[the relaxation of a second structure type (r2SCAN)] IrKS2 (space group R-3m, #166): theoretical chalcopyrite-phase band gap Eg with the functional used = 0.00 eV
[the relaxation of a second structure type (r2SCAN)] RbScTe2 (space group R-3m, #166): theoretical chalcopyrite-phase band gap Eg with the functional used = 2.38 eV